Relaxed structures from a DFT study of W substituting for Al at the coincidence interface of Al-terminated θ-CuAl2(001) with Ta-terminated WC-type TaN(0001)

They can include metastable forms and reference structures, such as a clean host or a free molecule. Learned potentials proposed many of the starting structures, and made any amorphous part.

A periodic cell (Al61Cu31N45Ta60W), relaxed in r2SCAN with the first 48 atoms held:
198
Lattice="6.0007 6.0007 0 -12.0015 6.0007 0 -0.9272 -0.064 23.9931" pbc="T T T"
Cu -1.676 2.666 0.045
Cu 0.016 4.354 0.049
Al -8.408 5.082 0.227
Al -3.831 6.52 0.214
Al -1 6.489 0.239
Al 1.745 6.916 0.224
Al -7.107 9.763 0.186
Al -3.812 3.678 0.258
Al -6.543 7.135 0.324
Al -4.467 9.224 0.326
Al 0.644 2.031 0.43
Al 2.367 4.183 0.426
Al 4.484 6.301 0.42
Al -0.233 8.9 1.346
N -9.531 5.256 20.32
N -7.523 7.259 20.347
N -5.535 9.249 20.348
N -1.137 2.862 20.418
N -3.934 3.651 20.368
N -6.737 4.447 20.389
N 0.883 4.844 20.41
N -1.928 5.659 20.368
N -12.331 6.046 20.366
N -4.745 6.469 20.356
N 2.879 6.842 20.411
N 0.071 7.654 20.395
N -10.321 8.055 20.365
N -2.721 8.462 20.39
N -8.333 10.058 20.376
Ta -4.314 2.047 21.843
Ta -5.137 4.861 21.806
Ta -7.973 5.676 21.791
Ta -0.339 6.023 21.839
Ta -10.721 6.429 21.774
Ta -3.154 6.846 21.805
Ta -8.712 8.436 21.81
Ta -3.969 9.682 21.793
Ta -6.727 10.421 21.815
Ta -1.525 1.22 21.89
Ta 0.488 3.234 21.888
Ta -2.366 4.076 21.852
Ta 2.478 5.23 21.939
Ta -5.948 7.657 21.87
Ta -1.124 8.832 21.93
Cu -6.841 4.748 23.86
Cu -3.059 8.53 23.858
Cu -11.805 5.641 23.961
Cu -9.945 7.494 23.956
Cu -5.763 10.889 1.936
Cu -2.838 2.028 1.959
Cu 0.642 5.503 2.011
Cu -8.198 8.455 1.953
Cu -5.328 5.335 2.061
Cu -2.563 8.079 2.095
Al -1.325 4.004 2.445
Al -9.654 6.366 2.52
Al -0.54 1.21 2.989
Al 1.509 3.242 3.055
Al -4.554 3.216 3.344
Al -7.665 4.442 3.27
Al -3.239 6.058 3.313
Al -6.393 7.303 3.277
Al -4.456 9.238 3.281
Al -7.646 10.371 3.308
Al 2.527 6.194 3.378
Al -0.47 7.266 3.413
Cu -2.434 2.32 4.309
Cu -8.519 8.154 4.293
Cu -5.436 11.323 4.263
Cu 0.47 5.209 4.415
Cu -5.479 5.289 4.442
Cu -2.469 8.27 4.487
Al -3.351 4.358 5.435
Al -6.483 9.244 5.429
Al 4.485 6.293 5.537
Al -10.555 7.321 5.471
Al -6.42 3.235 5.586
Al -0.421 3.237 5.619
Al 2.562 4.281 5.564
Al 1.456 7.282 5.62
Al -4.514 7.37 5.586
Al -7.531 6.134 5.655
Al -1.5 6.236 5.749
Al -3.48 10.263 5.71
Cu -2.504 2.358 6.709
Cu -8.489 8.206 6.685
Cu -5.52 11.344 6.666
Cu -5.279 5.277 6.826
Cu 0.564 5.235 6.888
Cu -2.419 8.315 6.952
Cu -5.149 8.968 7.464
Al 1.525 3.165 7.901
Al -9.446 6.216 7.949
Al -7.534 10.22 7.899
Al -5.04 2.637 8.035
Al -7.316 4.345 7.96
Al -2.993 4.597 8.03
Al 2.602 6.192 7.956
Al -0.551 1.22 8.091
Al -6.601 7.09 8.216
Al -0.938 6.624 8.383
Al -3.774 7.121 8.55
Cu -0.692 3.896 8.634
Cu -2.672 2.312 9.015
Cu -3.419 9.744 8.953
Cu -5.458 11.097 8.997
Cu -8.593 8.284 9.115
Cu -5.221 5.003 9.183
W -2.228 5.597 10.561
Al 1.619 2.111 10.807
Al -3.988 3.529 10.804
Al 3.665 4.068 10.779
Al -6.92 4.377 10.813
Al 0.56 4.836 10.793
Al -9.596 5.345 10.837
Al 2.723 6.82 10.808
Al -0.171 7.56 10.828
Al -5.496 9.303 10.768
Al -0.388 0.135 10.901
Al -1.212 2.865 10.879
Al -4.802 6.554 10.944
Al -7.489 7.187 10.88
Al -2.72 8.357 10.884
Ta -1.569 1.239 13.124
Ta -4.384 2.028 13.097
Ta 0.459 3.225 13.122
Ta -2.347 4.034 13.114
Ta -5.128 4.842 13.119
Ta 2.432 5.232 13.075
Ta -7.927 5.648 13.102
Ta -0.361 6.028 13.136
Ta -10.732 6.447 13.12
Ta -3.133 6.838 13.134
Ta -5.938 7.669 13.11
Ta -8.741 8.454 13.136
Ta -1.137 8.854 13.143
Ta -3.927 9.641 13.132
Ta -6.736 10.447 13.113
N -1.152 2.845 14.59
N -3.951 3.648 14.583
N -6.739 4.456 14.591
N 0.848 4.844 14.583
N -9.539 5.259 14.58
N -1.95 5.645 14.583
N -12.349 6.055 14.583
N -4.745 6.454 14.588
N 2.838 6.844 14.578
N -7.541 7.258 14.584
N 0.041 7.646 14.6
N -10.346 8.059 14.591
N -2.737 8.454 14.596
N -5.543 9.266 14.587
N -8.356 10.06 14.578
Ta -1.545 1.247 16.03
Ta -4.342 2.043 16.028
Ta 0.458 3.247 16.033
Ta -2.341 4.043 16.029
Ta -5.136 4.847 16.024
Ta 2.456 5.249 16.026
Ta -7.935 5.653 16.019
Ta -0.339 6.044 16.035
Ta -10.741 6.452 16.02
Ta -3.137 6.848 16.03
Ta -5.936 7.652 16.021
Ta -8.739 8.454 16.022
Ta -1.135 8.848 16.037
Ta -3.936 9.653 16.021
Ta -6.742 10.455 16.02
N -1.141 2.85 17.492
N -3.94 3.647 17.484
N -6.736 4.45 17.48
N 0.863 4.85 17.494
N -9.538 5.254 17.465
N -1.937 5.649 17.486
N -12.346 6.056 17.475
N -4.739 6.452 17.477
N 2.86 6.849 17.492
N -7.537 7.255 17.469
N 0.063 7.65 17.491
N -10.343 8.058 17.477
N -2.733 8.453 17.482
N -5.539 9.255 17.47
N -8.344 10.059 17.478
Ta -4.333 2.046 18.946
Ta -2.332 4.048 18.942
Ta -5.133 4.848 18.93
Ta -7.93 5.649 18.914
Ta -0.329 6.049 18.947
Ta -10.735 6.454 18.913
Ta -3.13 6.851 18.93
Ta -5.932 7.652 18.923
Ta -8.733 8.454 18.923
Ta -3.929 9.65 18.916
Ta -6.735 10.452 18.924
Ta -1.534 1.251 18.954
Ta 0.466 3.25 18.954
Ta 2.467 5.25 18.956
Ta -1.13 8.85 18.953

A periodic cell (Al61Cu31N45Ta60W), relaxed in r2SCAN with the first 48 atoms held:
198
Lattice="6.0007 6.0007 0 -12.0015 6.0007 0 -0.9272 -0.064 23.9931" pbc="T T T"
Cu -1.676 2.666 0.045
Cu 0.016 4.354 0.049
Al -8.408 5.082 0.227
Al -3.831 6.52 0.214
Al -1 6.489 0.239
Al 1.745 6.916 0.224
Al -7.107 9.763 0.186
Al -3.812 3.678 0.258
Al -6.543 7.135 0.324
Al -4.467 9.224 0.326
Al 0.644 2.031 0.43
Al 2.367 4.183 0.426
Al 4.484 6.301 0.42
Al -0.233 8.9 1.346
N -9.531 5.256 20.32
N -7.523 7.259 20.347
N -5.535 9.249 20.348
N -1.137 2.862 20.418
N -3.934 3.651 20.368
N -6.737 4.447 20.389
N 0.883 4.844 20.41
N -1.928 5.659 20.368
N -12.331 6.046 20.366
N -4.745 6.469 20.356
N 2.879 6.842 20.411
N 0.071 7.654 20.395
N -10.321 8.055 20.365
N -2.721 8.462 20.39
N -8.333 10.058 20.376
Ta -4.314 2.047 21.843
Ta -5.137 4.861 21.806
Ta -7.973 5.676 21.791
Ta -0.339 6.023 21.839
Ta -10.721 6.429 21.774
Ta -3.154 6.846 21.805
Ta -8.712 8.436 21.81
Ta -3.969 9.682 21.793
Ta -6.727 10.421 21.815
Ta -1.525 1.22 21.89
Ta 0.488 3.234 21.888
Ta -2.366 4.076 21.852
Ta 2.478 5.23 21.939
Ta -5.948 7.657 21.87
Ta -1.124 8.832 21.93
Cu -6.841 4.748 23.86
Cu -3.059 8.53 23.858
Cu -11.805 5.641 23.961
Cu -9.945 7.494 23.956
Cu -8.278 8.472 1.943
Cu -5.859 10.944 1.941
Cu -2.895 2.021 1.978
Cu 0.539 5.551 2
Cu -5.432 5.354 2.068
Cu -2.675 8.121 2.084
Al -1.412 4.004 2.455
Al -9.771 6.372 2.521
Al -0.654 1.246 3.032
Al 1.376 3.258 2.989
Al -7.815 4.418 3.218
Al 4.186 4.403 3.276
Al -3.382 6.085 3.317
Al -6.558 7.29 3.283
Al -4.627 9.235 3.263
Al -4.667 3.211 3.365
Al 2.328 6.227 3.446
Al -0.606 7.307 3.433
Cu -8.72 8.152 4.264
Cu -5.662 11.278 4.289
Cu -2.637 2.297 4.357
Cu 0.213 5.158 4.365
Cu -5.689 5.27 4.424
Cu -2.663 8.294 4.475
Al -3.553 4.362 5.449
Al -10.732 7.242 5.418
Al -6.754 9.231 5.425
Al 2.255 4.213 5.515
Al 4.224 6.247 5.513
Al -4.736 7.383 5.541
Al -0.621 3.119 5.592
Al -6.645 3.233 5.599
Al -7.784 6.153 5.589
Al -1.755 6.289 5.725
Al 1.208 7.223 5.747
Al -3.717 10.312 5.697
Cu -2.751 2.341 6.747
Cu -8.818 8.197 6.7
Cu -5.825 11.377 6.72
Cu 0.185 5.137 6.817
Cu -5.525 5.253 6.779
Cu -2.63 8.379 6.956
Cu -5.316 9.041 7.347
Al 3.945 4.365 7.758
Al -7.638 4.505 7.965
Al -6.828 7.202 7.997
Al -5.368 2.862 8.068
Al 1.316 3.3 8.138
Al -3.203 4.705 8.074
Al -9.882 6.265 8.098
Al -1.062 1.019 8.285
Cu -1.079 3.522 8.299
Al 1.7 6.205 8.417
Al -1.161 6.679 8.37
Al -4.089 7.237 8.482
Cu -3.699 9.756 8.983
Cu -5.993 10.818 9.033
Cu -3.146 2.31 9.05
Cu -5.467 5.251 9.109
Cu -8.7 8.275 9.126
W 0.247 7.558 10.502
Al 1.651 2.082 10.841
Al -1.196 2.872 10.771
Al -4.025 3.701 10.843
Al -6.78 4.309 10.843
Al 0.899 4.899 10.788
Al -9.533 5.335 10.839
Al -1.83 5.699 10.815
Al -7.372 7.119 10.793
Al -2.548 8.298 10.767
Al -5.428 9.223 10.833
Al -8.238 10.101 10.755
Al -0.301 0.169 10.939
Al 2.874 6.808 10.904
Al -4.653 6.5 10.961
Ta -1.508 1.27 13.133
Ta -4.308 2.049 13.108
Ta 0.499 3.261 13.09
Ta -2.3 4.067 13.092
Ta 2.52 5.23 13.114
Ta -7.886 5.643 13.089
Ta -0.284 6.05 13.105
Ta -10.68 6.449 13.125
Ta -3.092 6.846 13.145
Ta -5.903 7.664 13.109
Ta -8.686 8.453 13.122
Ta -1.09 8.834 13.114
Ta -3.869 9.637 13.122
Ta -6.681 10.455 13.135
Ta -5.103 4.855 13.168
N -1.114 2.87 14.586
N -3.915 3.662 14.591
N -6.713 4.451 14.591
N 0.898 4.856 14.581
N -9.507 5.257 14.578
N -1.904 5.663 14.59
N -12.31 6.062 14.591
N -4.713 6.465 14.602
N 2.89 6.854 14.589
N -7.509 7.26 14.579
N 0.095 7.65 14.571
N -10.307 8.07 14.58
N -2.7 8.452 14.595
N -5.503 9.264 14.585
N -8.307 10.059 14.587
Ta -1.512 1.257 16.034
Ta -4.309 2.051 16.027
Ta 0.489 3.256 16.026
Ta -2.31 4.053 16.027
Ta -5.11 4.85 16.033
Ta 2.49 5.255 16.032
Ta -7.911 5.652 16.016
Ta -0.307 6.05 16.027
Ta -10.712 6.459 16.02
Ta -3.107 6.851 16.033
Ta -5.91 7.655 16.023
Ta -8.711 8.456 16.02
Ta -1.107 8.85 16.029
Ta -3.908 9.654 16.019
Ta -6.71 10.458 16.025
N -1.119 2.857 17.491
N -3.917 3.651 17.485
N -6.72 4.45 17.48
N 0.884 4.854 17.492
N -9.518 5.256 17.464
N -1.915 5.653 17.485
N -12.325 6.06 17.477
N -4.72 6.456 17.48
N 2.882 6.854 17.494
N -7.519 7.256 17.468
N 0.084 7.653 17.488
N -10.323 8.062 17.474
N -2.713 8.455 17.481
N -5.519 9.257 17.471
N -8.323 10.06 17.48
Ta -4.322 2.047 18.946
Ta -2.321 4.051 18.941
Ta -5.123 4.849 18.931
Ta -7.92 5.65 18.915
Ta -0.318 6.051 18.945
Ta -10.725 6.455 18.912
Ta -3.119 6.853 18.931
Ta -5.922 7.653 18.923
Ta -8.723 8.455 18.923
Ta -3.919 9.651 18.916
Ta -6.724 10.454 18.925
Ta -1.523 1.254 18.954
Ta 0.477 3.253 18.952
Ta 2.478 5.252 18.956
Ta -1.119 8.85 18.952

A periodic cell (Al61Cu31N45Ta60W), relaxed in r2SCAN with the first 48 atoms held:
198
Lattice="6.0007 6.0007 0 -12.0015 6.0007 0 -0.9272 -0.064 23.9931" pbc="T T T"
Cu -1.676 2.666 0.045
Cu 0.016 4.354 0.049
Al -8.408 5.082 0.227
Al -3.831 6.52 0.214
Al -1 6.489 0.239
Al 1.745 6.916 0.224
Al -7.107 9.763 0.186
Al -3.812 3.678 0.258
Al -6.543 7.135 0.324
Al -4.467 9.224 0.326
Al 0.644 2.031 0.43
Al 2.367 4.183 0.426
Al 4.484 6.301 0.42
Al -0.233 8.9 1.346
N -9.531 5.256 20.32
N -7.523 7.259 20.347
N -5.535 9.249 20.348
N -1.137 2.862 20.418
N -3.934 3.651 20.368
N -6.737 4.447 20.389
N 0.883 4.844 20.41
N -1.928 5.659 20.368
N -12.331 6.046 20.366
N -4.745 6.469 20.356
N 2.879 6.842 20.411
N 0.071 7.654 20.395
N -10.321 8.055 20.365
N -2.721 8.462 20.39
N -8.333 10.058 20.376
Ta -4.314 2.047 21.843
Ta -5.137 4.861 21.806
Ta -7.973 5.676 21.791
Ta -0.339 6.023 21.839
Ta -10.721 6.429 21.774
Ta -3.154 6.846 21.805
Ta -8.712 8.436 21.81
Ta -3.969 9.682 21.793
Ta -6.727 10.421 21.815
Ta -1.525 1.22 21.89
Ta 0.488 3.234 21.888
Ta -2.366 4.076 21.852
Ta 2.478 5.23 21.939
Ta -5.948 7.657 21.87
Ta -1.124 8.832 21.93
Cu -6.841 4.748 23.86
Cu -3.059 8.53 23.858
Cu -11.805 5.641 23.961
Cu -9.945 7.494 23.956
Cu -8.255 8.448 1.938
Cu -2.871 2.036 1.964
Cu 0.515 5.552 2.005
Cu -5.784 10.917 1.962
Cu -5.415 5.341 2.078
Cu -2.678 8.116 2.108
Al -1.456 4.055 2.513
Al -9.722 6.348 2.537
Al -0.608 1.207 3.002
Al 1.384 3.247 2.965
Al 4.23 4.406 3.215
Al -4.63 3.209 3.348
Al -7.79 4.353 3.296
Al -6.538 7.258 3.286
Al -4.606 9.202 3.345
Al -3.379 6.057 3.362
Al 2.388 6.205 3.362
Al -0.615 7.307 3.457
Cu -8.724 8.113 4.244
Cu -2.556 2.271 4.332
Cu -5.571 11.296 4.342
Cu 0.296 5.184 4.392
Cu -5.617 5.257 4.455
Cu -2.667 8.213 4.544
Al -6.714 9.267 5.337
Al 2.344 4.177 5.414
Al -3.557 4.253 5.509
Al 4.347 6.204 5.493
Al -0.579 3.194 5.639
Al -7.724 6.095 5.552
Al -10.704 7.245 5.587
Al 1.292 7.244 5.618
Al -0.647 9.186 5.635
Al -4.777 7.377 5.66
Al -1.715 6.175 5.773
Al -3.615 10.246 5.792
Cu -2.647 2.221 6.72
Cu -8.611 8.137 6.682
Cu -5.602 5.18 6.831
Cu 0.378 5.213 6.836
Cu -5.688 11.196 6.833
Cu -2.646 8.214 7.043
Al 3.807 4.524 7.615
Cu -6.204 8.826 7.648
Al -4.912 2.91 7.813
Al 1.318 3.131 7.949
Al -3.01 4.886 7.993
Al -0.749 1.18 8.146
Al -9.956 6.42 8.243
Al -7.061 6.642 8.241
Al 1.917 6.429 8.339
Al -7.51 3.939 8.351
Al -0.986 6.909 8.419
Al -4.372 7.308 8.469
Cu -4.053 9.924 8.503
Cu -0.752 4.26 8.784
Cu -2.687 2.533 9.01
Cu -8.541 8.443 9.073
Cu -5.264 5.003 9.166
Cu -6.372 10.753 9.155
W -2.628 8.385 10.395
Al -5.329 9.114 10.735
Al -3.93 3.653 10.839
Al 3.719 4.174 10.777
Al 0.84 4.908 10.783
Al -9.483 5.121 10.769
Al -1.867 5.73 10.796
Al -10.278 8.099 10.79
Al -0.308 0.279 10.897
Al -1.134 2.923 10.856
Al -6.867 4.395 10.899
Al -4.628 6.549 10.924
Al 2.828 6.95 10.856
Al -7.455 7.193 10.896
Al 0.004 7.668 10.865
Ta -1.516 1.264 13.136
Ta -4.338 2.06 13.123
Ta 0.505 3.249 13.105
Ta -2.316 4.074 13.115
Ta -5.122 4.863 13.13
Ta 2.504 5.261 13.091
Ta -7.914 5.66 13.124
Ta -0.291 6.035 13.145
Ta -10.672 6.447 13.089
Ta -3.082 6.853 13.107
Ta -5.911 7.664 13.119
Ta -8.696 8.469 13.125
Ta -1.115 8.839 13.122
Ta -3.89 9.638 13.097
Ta -6.669 10.451 13.087
N -1.115 2.867 14.587
N -3.927 3.665 14.589
N -6.724 4.462 14.591
N 0.893 4.854 14.585
N -9.518 5.257 14.577
N -1.912 5.664 14.597
N -12.311 6.062 14.565
N -4.719 6.465 14.585
N 2.877 6.861 14.589
N -7.518 7.267 14.586
N 0.075 7.658 14.601
N -10.311 8.067 14.578
N -2.715 8.454 14.571
N -5.512 9.267 14.575
N -8.308 10.07 14.571
Ta -1.517 1.258 16.029
Ta -4.318 2.055 16.034
Ta 0.485 3.256 16.028
Ta -2.317 4.055 16.03
Ta -5.117 4.854 16.026
Ta 2.486 5.258 16.028
Ta -7.917 5.656 16.02
Ta -0.313 6.053 16.037
Ta -10.718 6.459 16.011
Ta -3.116 6.853 16.023
Ta -5.915 7.658 16.019
Ta -8.715 8.461 16.018
Ta -1.116 8.854 16.029
Ta -3.917 9.657 16.012
Ta -6.716 10.462 16.011
N -1.122 2.857 17.491
N -3.923 3.654 17.486
N -6.724 4.453 17.48
N 0.881 4.855 17.493
N -9.524 5.257 17.462
N -1.921 5.655 17.486
N -12.328 6.061 17.471
N -4.724 6.458 17.476
N 2.879 6.856 17.492
N -7.522 7.26 17.47
N 0.078 7.656 17.492
N -10.326 8.063 17.472
N -2.719 8.456 17.477
N -5.523 9.259 17.466
N -8.325 10.064 17.475
Ta -4.324 2.049 18.947
Ta -2.323 4.051 18.942
Ta -5.125 4.851 18.929
Ta -7.923 5.651 18.914
Ta -0.32 6.052 18.947
Ta -10.727 6.456 18.91
Ta -3.122 6.854 18.928
Ta -5.924 7.654 18.922
Ta -8.724 8.456 18.921
Ta -3.921 9.652 18.913
Ta -6.726 10.455 18.921
Ta -1.524 1.254 18.953
Ta 0.476 3.253 18.952
Ta 2.477 5.253 18.955
Ta -1.123 8.852 18.951

A periodic cell (Al61Cu31N45Ta60W), relaxed in r2SCAN with the first 48 atoms held:
198
Lattice="6.0007 6.0007 0 -12.0015 6.0007 0 -0.9272 -0.064 23.9931" pbc="T T T"
Cu -1.676 2.666 0.045
Cu 0.016 4.354 0.049
Al -8.408 5.082 0.227
Al -3.831 6.52 0.214
Al -1 6.489 0.239
Al 1.745 6.916 0.224
Al -7.107 9.763 0.186
Al -3.812 3.678 0.258
Al -6.543 7.135 0.324
Al -4.467 9.224 0.326
Al 0.644 2.031 0.43
Al 2.367 4.183 0.426
Al 4.484 6.301 0.42
Al -0.233 8.9 1.346
N -9.531 5.256 20.32
N -7.523 7.259 20.347
N -5.535 9.249 20.348
N -1.137 2.862 20.418
N -3.934 3.651 20.368
N -6.737 4.447 20.389
N 0.883 4.844 20.41
N -1.928 5.659 20.368
N -12.331 6.046 20.366
N -4.745 6.469 20.356
N 2.879 6.842 20.411
N 0.071 7.654 20.395
N -10.321 8.055 20.365
N -2.721 8.462 20.39
N -8.333 10.058 20.376
Ta -4.314 2.047 21.843
Ta -5.137 4.861 21.806
Ta -7.973 5.676 21.791
Ta -0.339 6.023 21.839
Ta -10.721 6.429 21.774
Ta -3.154 6.846 21.805
Ta -8.712 8.436 21.81
Ta -3.969 9.682 21.793
Ta -6.727 10.421 21.815
Ta -1.525 1.22 21.89
Ta 0.488 3.234 21.888
Ta -2.366 4.076 21.852
Ta 2.478 5.23 21.939
Ta -5.948 7.657 21.87
Ta -1.124 8.832 21.93
Cu -6.841 4.748 23.86
Cu -3.059 8.53 23.858
Cu -11.805 5.641 23.961
Cu -9.945 7.494 23.956
Cu -8.183 8.443 1.948
Cu -5.712 10.861 1.941
Cu -2.804 2.004 1.971
Cu -5.259 5.316 2.048
Cu 0.665 5.494 2.014
Cu -2.541 8.046 2.115
Al -1.282 3.968 2.446
Al -9.62 6.359 2.535
Al -0.497 1.185 2.98
Al 1.534 3.209 3.057
Al -4.5 3.204 3.325
Al -7.647 4.396 3.279
Al -6.358 7.279 3.253
Al -4.421 9.207 3.323
Al -7.611 10.37 3.281
Al -3.204 6.011 3.353
Al 2.549 6.181 3.388
Al -0.442 7.258 3.432
Cu -2.385 2.293 4.334
Cu -8.454 8.161 4.282
Cu -5.366 11.331 4.264
Cu 0.479 5.172 4.409
Cu -5.449 5.267 4.42
Cu -2.459 8.213 4.53
Al -6.397 9.321 5.391
Al -3.389 4.271 5.501
Al 2.588 4.275 5.532
Al 4.559 6.273 5.506
Al -10.395 7.273 5.529
Al -0.298 3.14 5.629
Al -6.384 3.194 5.557
Al -7.527 6.109 5.614
Al 1.511 7.241 5.639
Al -4.533 7.372 5.653
Al -1.514 6.153 5.751
Al -3.42 10.218 5.779
Cu -2.376 2.318 6.743
Cu -8.319 8.277 6.66
Cu -5.416 11.346 6.689
Cu -5.338 5.251 6.792
Cu 0.56 5.176 6.855
Cu -2.334 8.216 6.991
Al 4.385 4.664 7.787
Cu -5.743 9.012 7.766
Al -4.913 2.791 7.882
Al -7.37 4.279 7.979
Al -0.312 1.381 8.11
Al 1.788 3.335 8.068
Al -2.84 4.692 8.062
Al 2.311 6.284 8.169
Al -9.432 6.49 8.189
Al -6.644 6.813 8.27
Al -0.794 6.624 8.405
Al -3.97 7.173 8.449
Cu -0.558 3.838 8.673
Cu -3.571 9.679 8.769
Cu -2.673 2.357 9.021
Cu -8.111 8.545 9.001
Cu -5.405 11.273 9.028
Cu -5.157 4.938 9.149
W 1.431 1.991 10.519
Al -5.712 9.242 10.633
Al -3.917 3.595 10.831
Al 3.415 3.998 10.843
Al -6.878 4.469 10.826
Al 0.815 4.793 10.777
Al -9.654 5.265 10.829
Al -1.933 5.653 10.796
Al -0.004 7.655 10.825
Al -2.769 8.435 10.827
Al -0.488 0.106 10.92
Al -1.176 2.817 10.872
Al -4.796 6.533 10.91
Al 2.758 6.858 10.862
Al -7.766 7.189 10.889
Ta -1.559 1.252 13.148
Ta -4.365 2.05 13.12
Ta 0.46 3.243 13.104
Ta -2.34 4.055 13.109
Ta -5.143 4.846 13.129
Ta 2.443 5.262 13.138
Ta -7.948 5.625 13.117
Ta -0.34 6.032 13.119
Ta -10.749 6.446 13.098
Ta -3.135 6.842 13.117
Ta -5.973 7.663 13.075
Ta -8.764 8.447 13.14
Ta -1.15 8.839 13.11
Ta -3.97 9.647 13.112
Ta -6.77 10.437 13.094
N -1.15 2.858 14.595
N -3.952 3.654 14.588
N -6.754 4.451 14.582
N 0.853 4.852 14.594
N -9.555 5.249 14.577
N -1.945 5.658 14.591
N -12.358 6.057 14.579
N -4.755 6.457 14.575
N 2.843 6.859 14.605
N -7.557 7.251 14.577
N 0.044 7.654 14.591
N -10.364 8.056 14.571
N -2.751 8.455 14.578
N -5.565 9.259 14.573
N -8.367 10.061 14.591
Ta -1.545 1.252 16.037
Ta -4.346 2.051 16.035
Ta 0.454 3.252 16.032
Ta -2.343 4.051 16.03
Ta -5.143 4.85 16.021
Ta 2.455 5.252 16.04
Ta -7.946 5.649 16.015
Ta -0.343 6.051 16.034
Ta -10.749 6.45 16.013
Ta -3.144 6.851 16.021
Ta -5.947 7.65 16.01
Ta -8.747 8.45 16.021
Ta -1.144 8.849 16.027
Ta -3.947 9.649 16.011
Ta -6.749 10.452 16.017
N -1.142 2.854 17.495
N -3.942 3.652 17.485
N -6.742 4.449 17.477
N 0.859 4.853 17.497
N -9.544 5.252 17.461
N -1.94 5.653 17.485
N -12.348 6.056 17.475
N -4.744 6.455 17.472
N 2.858 6.854 17.499
N -7.542 7.254 17.466
N 0.058 7.654 17.491
N -10.347 8.057 17.474
N -2.739 8.453 17.476
N -5.545 9.253 17.465
N -8.346 10.057 17.48
Ta -4.335 2.048 18.948
Ta -2.334 4.051 18.942
Ta -5.136 4.849 18.928
Ta -7.933 5.648 18.912
Ta -0.331 6.051 18.947
Ta -10.737 6.453 18.911
Ta -3.133 6.853 18.927
Ta -5.934 7.652 18.919
Ta -8.735 8.453 18.922
Ta -3.932 9.65 18.912
Ta -6.737 10.452 18.922
Ta -1.535 1.252 18.956
Ta 0.465 3.251 18.954
Ta 2.466 5.251 18.959
Ta -1.133 8.851 18.95
